With HSE, we obtain for neutral Al on the As site (Al_{As}) in Ti₆AlAs₂ [P31m] (27-atom cell, μi = μi(pure element)) (remark: doubtful: it includes the strain energy of another functional's geometry) a defect formation energy of 2.64 eV.
With r2SCAN+D3(BJ), we obtain for a neutral S-site vacancy (V_{S}) (site 4 of 4) in ZrSnPt₂S₈ [P3̄m1] (36-atom cell, μi = μi(pure element)) a defect formation energy of 2.31 eV.
With AM05, we obtain for MgYCu [C2/m] a density of states within about 0.4 eV of the Fermi level of 0.755 states/eV per atom.
Calculations on La₄Ir₂Rh(110) surface [C2/m] (12.2 Å thick film) with HSE12s yield a calculated band gap of 0.00 eV.
With r²SCAN, we obtain for CdHg2S3 [Cc] a hole mass (harmonic mean over directions) of 0.126 m_e.
With HSE, we obtain for KHS(110) surface [Pmc2₁] (4.1 Å thick film) a calculated band gap of 3.85 eV.
With r²SCAN, we obtain for a Ga-for-Zn substitution (Ga_{Zn}) (site 2 of 2) in ordered Mg₀.₂Cd₀.₄Zn₀.₄O [Cm] (1 out of 6) a substitution energy of -0.86 eV.
With r²SCAN, we obtain for an Ag-for-Ir substitution (Ag_{Ir}) in SrIr₂Ge₂ [I4/mmm] (1 out of 10) a lattice constant a of 4.210 Å, a lattice constant c of 10.85 Å, a mean distance from the doped site to its 4 nearest neighbours of 2.565 Å and a change in volume per atom of 1.004 %.
Calculations on a Ca-for-Ba substitution (Ca_{Ba}) in Ba₂InTaO₆ [Fm3̄m] (with 12.5% calcium) with HSE yield a calculated widest gap near the Fermi level of 5.841 eV and a calculated gap between filled and empty levels of 5.841 eV.
With GGA-PBEsol, we obtain for an O-for-P substitution (O_{P}) (site 2 of 6) in ordered W₀.₂₅Mo₀.₇₅P₁.₅As₀.₅ [Cm] (1 out of 18) a substitution energy of 0.53 eV.
With GGA-PBEsol, we obtain for Mg substituting for In in In2Ga3As4Sb [F222] (1 in 6) a calculated gap between filled and empty levels of 0.000 eV.
Calculations on Mn₂Fe₃(100) surface [C2/m] (11.5 Å thick film) with GGA-PBEsol yield a density of states within about 0.2 eV of the Fermi level of 1.199 states/eV per atom and a spin polarisation near the Fermi level of 39.47 %.
Calculations on a neutral As vacancy (site 2 of 2) in Ga3PAsSb [P3m1] (36-atom cell, from the pure elements) with DFT-LDA (remark: doubtful: it includes the strain energy of another functional's geometry) yield a defect formation energy of 2.58 eV.
With PET-OMAD-S (machine-learned potential), we obtain for ScPdP [P-62m] a bulk modulus of 136 GPa.
Calculations on a neutral Ti-site vacancy (V_{Ti}) in Sc₃TiN₄ [Cmmm] (simulation box of 32 atoms) with r²SCAN yield a mean outward shift of the defect site's first shell of neighbours of 0.191 Å and a largest shift of a host atom of 0.207 Å.
With HSE, we obtain for ZrGe₂N₄ [I4̄2d] (remark: doubtful: the cell and its end members may not have kept one structure) an energy of mixing from Zr3N4 and Ge3N4 in the I-43d structure of 84.62 meV/atom.
Calculations on ordered Zr₅Zn₀.₅Cd₀.₅Pb₃ [P3̄1m] with GGA-PBEsol yield an energy of formation of -0.40 eV/atom.
With GGA-PBEsol, we obtain for Sr₂SiF₈(001) surface [C2/m] (4.4 Å thick film) a calculated band gap of 6.49 eV.
Calculations on ordered MgS₀.₅Se₀.₅(010) surface [Pmmn] (21.3 Å thick film) with SCAN yield an ionization energy of 5.21 eV.
With GGA-PBEsol, we obtain for a B-for-C substitution (B_{C}) (site 2 of 4) in NaC₄N₃ [P1̄] (with 12.5% boron) (remark: doubtful) a net spin moment of the cell of 0.332 μB and a largest spin moment on one atom of 0.040 μB.
Calculations on a Bi-for-Cu substitution (Bi_{Cu}) in rhombohedral LaCuO₃ (1 out of 8) with HSEsol (remark: doubtful: the cells may differ in a second way, such as a distortion that only some of them made, so their differences needn't come from the stated change) yield a density of states within about 0.4 eV of the Fermi level of 0.068 states/eV per atom.
Calculations on Ru substituting for Rh (site 1 of 2) in La8Rh5Co [I-4] (1 in 10) with r²SCAN yield a substitution energy of 1.26 eV.
Calculations on a neutral Al interstitial in Sc2CoAl8 [P4/mmm] (33-atom cell) with r2SCAN+rVV10 yield a density of states within about 0.4 eV of the Fermi level of 0.344 states/eV per atom.
Calculations on SrCaMg₅Ag [Pm] with MS1 yield a density of states within about 0.4 eV of the Fermi level of 0.515 states/eV per atom.